Calculated properties

At the PBE0 level, pyrite-type silicon(IV) oxide shows a calculated E_g of 7.40 eV. Measurements on SiO2 (hexagonal, P3121) find a band gap of 8.9 eV (direct).
At the the RPA on parting layers (on PBEsol's orbitals, with r2SCAN+D4's spacing and relaxation) level, monoclinic VSbO4 (vanadium antimonate) [C2/c, monoclinic] shows an E_exf (RPA) of 30.1 meV/Å².
At the DFT (r2SCAN) level, orthorhombic Co9GeSi2 [Pmmn, orthorhombic] shows a ρ_calc of 8.39 g cm⁻³, an E_hull (compound itself excluded from the hull) of 11 meV atom⁻¹, a cohesive energy E_c of 4.81 eV atom⁻¹ and a density of states at the Fermi level of 0.53 per eV per atom.
At the r2SCAN+rVV10 level, tetragonal In2ScSe6Tl3 [I4/mcm, tetragonal] shows a volume of 27.8 Å3/atom.
At the r2SCAN+rVV10 level, monoclinic ordered OsAs0.5P1.5 [Pm, monoclinic] shows a K_0 of 216 GPa.
According to DFT (r2SCAN), monoclinic Nb3Se2Ti [C2/m, monoclinic] has a ρ_calc of 7.23 g cm⁻³, an E_hull (compound itself excluded from the hull) of -6 meV atom⁻¹, a cohesive energy E_c of 5.59 eV atom⁻¹ and a density of states at the Fermi level of 0.59 per eV per atom.
According to DFT (r2SCAN), the (010) facet of triclinic Mo16NaO56TcZn6 [P1, triclinic] (remark: may be polar) has an E_surf of 0.28 J/m².
At the r2SCAN+rVV10 level, Mg2InPN4 [I-42m] shows a shear modulus μ of 87 GPa and an elastic modulus of 222 GPa.